Computed values

Formula	System	Method	Remark	Result
the transition state of the gas-phase reaction Mo(CO)5 + SiH(OSiH3)3 → MoH(Si(OSiH3)3)(CO)5	singlet path; second reactant: a molecular model of a hydride; surface modeled: silica	ωB97X-D3(BJ)	-	length of the breaking H–Si bond 1.59 Å; H–Si Mayer BO (bond being broken) 0.54; Mo-H distance (forming bond) 1.79 Å; Mayer bond index for the forming Mo-H bond 0.38; Mo-Si distance (forming bond) 2.74 Å; Mayer bond index for the forming Mo-Si bond 0.41
gas-phase protolysis Pt(CH3)CpCl2 + HCl → PtCpCl3 + CH4	-	transition-state theory with Eckart tunneling on PW6B95-D3(BJ)//ωB97X-D3(BJ)	the same calculation in ωB97M-V missed its lab check on rates	decadic logarithm of the reaction rate constant in cm³ per molecule per second at 100 °C in the high-pressure limit -34.1; decadic logarithm of the reaction rate constant in cm³ per molecule per second at 200 °C in the high-pressure limit -29.5; decadic logarithm of the reaction rate constant in cm³ per molecule per second at 300 °C in the high-pressure limit -26.6; decadic logarithm of the reaction rate constant in cm³ per molecule per second at 400 °C in the high-pressure limit -24.5
reactant complex of the gas-phase ligand exchange Nb((CH3)3CN)(N(CH3)2)3 + Zn(C2H5)2 → Nb((CH3)3CN)(N(CH3)2)2(C2H5) + Zn(N(CH3)2)(C2H5)	S = 0	PW6B95-D3(BJ)//ωB97X-D3(BJ)	not checked against measurements	enthalpy minus the summed enthalpies of the isolated reactants, all at 298 K -49.5 kJ mol⁻¹
gas-phase reaction GeH3NH2 + NH3 → GeH2(NH2)2 + H2	-	CCSD(T)//ωB97X-D3(BJ)	the same calculation in ωB97M-V missed its lab check on activation energies; its basis overbinds saddles with such heavy atoms, so the barrier is probably too low	ΔH‡(298 K) relative to separated reactants on the singlet surface 184.9 kJ mol⁻¹
wurtzite gallium nitride	Be_i-Cd_Ga associate, charge +1, atom: Be with 3 N at 1.60 to 1.67 Å and 5 Ga at 2.22 to 2.55 Å, part of the defect	HSE06 ΔSCF on r2SCAN geometries	such values missed their lab check, which had only other elements	Be 1s core-level shift with respect to Be_Ga in the -1 charge state 2.04 eV
hydroxylated (-111) surface of monoclinic HfO2 with 2.3 terminal and 2.3 bridging OH groups per nm²	surface Hf atom (bonded to 6 O, and to N of the adsorbate; 1.8 Å below the adsorbate-free surface's top heavy atom) beside intact adsorbed SiH3(NEt2), at a coverage of 0.76/nm²	r2SCAN+rVV10	-	shortest Hf–O bond length 2.07 Å; distance from Hf to its farthest bonded O neighbor 2.29 Å; interatomic distance of the Hf-N bond (substrate to adsorbate) 2.55 Å
amorphous indium gallium zinc oxide with an atomic ratio of In:Ga:Zn = 3:1:1	O atom (bonded to 3 In, 1 Ga and 1 Zn; to 1 In, 1 Ga and 1 Zn without the defect; 3.82 Å from the defect) at an O vacancy (charge +2; the missing O was bonded to 1 In, 1 Ga and 1 Zn; nearest metals In at 2.1 Å, Ga at 2.1 Å, Zn at 2.4 Å, In at 3.2 Å and Ga at 3.3 Å)	r²SCAN	not checked against measurements; a learned potential made the glass; without the cell's charged background, about 0.2 eV higher per unit of positive charge; with the core hole its sign may differ	O 1s binding energy shift without final-state effects, relative to the O average in the defect-free film -0.31 eV; initial-state contribution to the O 1s binding energy shift, referenced to the same atom with no defect present -0.10 eV
bare θ-TaN(0001), ending in Ta	surface Ta atom (bonded to 3 N, and to 2 O of the adsorbate; level with the adsorbate-free surface's top heavy atom) beside reacted hexafluoroacetylacetone (enol) (split into C5HF6O2 (on Ta) and H (on Ta)), at a coverage of 1.12/nm²	PBEsol ΔSCF on r2SCAN+rVV10 geometries	its lab check passed, but had no case like this; the surface is metastable, as it has a lower form; other products may be lower	tantalum 4f7/2 core-electron binding energy shift (ΔCEBE) from the same level in the substrate -0.04 eV